First-principles data

r2SCAN+rVV10 run on Ti5P2Te4 (No. 166) finished: elastic tensor component C11 = 151 GPa, elastic tensor component C12 = 39.1 GPa, elastic tensor component C13 = 33.1 GPa, elastic tensor component C33 = 76.6 GPa, elastic tensor component C44 = 26.1 GPa, elastic tensor component C14 = 6.3 GPa
r2SCAN meta-GGA run on YCu2Ge2 (I4/mmm) finished: mean Bader basin volume V_Bader of Y = 15.7 Å³, mean Bader basin volume V_Bader of Cu = 14.2 Å³, mean Bader basin volume V_Bader of Ge = 19.7 Å³
r2SCAN+rVV10 run on MnTeSe4 (No. 12) finished: logarithmic derivative of the magnetic moment with respect to volume = 0.14, bulk modulus (K) = 29.3 GPa
r2SCAN meta-GGA run on Sr5(AsO4)3F (P63/m) finished: in-plane (ab) hole effective mass = 23 m_e, mh* (∥ c) = 7.6 m_e